First-principles data

[HSE] Au₂InSn in Pmmn, (100) facet, slab thickness = 6.4 Å: electron work function = 4.23 eV
[r2SCAN+D3(BJ)-ATM] NbCu₂ in P6/mmm, (101̄1) facet, slab thickness = 10.5 Å: electron work function = 4.36 eV
[GGA-PBEsol] PtAuGa₂ in Pmc2₁, (010) facet, slab thickness = 12.7 Å: electron work function = 4.62 eV
[optPBE-vdW] Mo₂Ru₃Ni in P6̄m2, (112̄0) facet, slab thickness = 8.2 Å: electron work function = 4.42 eV
[GGA-PBEsol] Zr₃Ti₂TaN₆ in C2/m, (010) facet, slab thickness = 9.4 Å: electron work function = 2.89 eV
[HSE] YPdGa in Pnma, (001) facet, slab thickness = 11.3 Å: electron work function = 3.12 eV
[r²SCAN] L12 AgCu₃ in Pm3̄m, (111) facet, slab thickness = 8.6 Å: electron work function = 4.71 eV
[r2SCAN+SOC] Ba₂AgSi in R3m, (112̄0) facet, slab thickness = 6.8 Å: electron work function = 2.55 eV
[MS1] LaIrGe, (001) slab, around 10 Å in thickness, indices relative to the ordered structure's axes, outermost La exchanged for Y: electron work function = 3.84 eV
[r²SCAN] SrGa5 in P6/mmm, (11-20) surface, 11.4 Å film: electron work function = 3.37 eV
[HSE] Zr₂Ta₃Ir in P6₃/mmc, (101̄0) facet, slab thickness = 14.3 Å: electron work function = 3.82 eV
[r²SCAN] CuFeSb, (112̄0) slab, roughly 8 Å in thickness, outermost Cu sites occupied by Pd (remark: doubtful): electron work function = 4.50 eV